Crystal & Case & Theory & Remark & Result \\
\hline
the gas-phase dissociative electron attachment e⁻ + n-C3F7OCH3 → C2F5⁻ + CH3OCF2 & parent molecule: heptafluoropropyl methyl ether & PBE0-D3(BJ)//ωB97X-D3(BJ) & not checked against measurements & thermochemical onset at 0 K 2.01 eV \\
gas-phase ion-pair formation e⁻ + OEt → C2H5⁺ + O⁻ + e⁻ & parent molecule: ethoxyl radical & r2SCAN-D4//ωB97X-D3(BJ) & not checked against measurements; a structure keeps a stray imaginary mode & thermochemical onset at 0 K 10.78 eV \\
bilayer-stepped 4H-SiC(0001), otherwise H-saturated & reaction SiH2Cl* + H* → SiH2* + HCl(g) (elimination from an adsorbed fragment; the group's Cl leaves with the other site's H, and its Si atom bonds to that site) at an atom of a step's edge and a top atom bonded to it (C-SiH2Cl and Si-H), 2.62 nm² supercell & ωB97M-V//r2SCAN+rVV10 & not checked against measurements & reaction barrier referenced to the starting point of the path 3.21 eV; reverse barrier from the adsorbed products 0.51 eV \\
wurtzite AlN co-doped with Sr (12.5% of cation sites) and Ge (12.5% of cation sites) & σ = 0, single SQS configuration, Al36Sr6Ge6N48 & PBEsol & - & open-circuit longitudinal sound velocity along the c axis 8.83 km s⁻¹ \\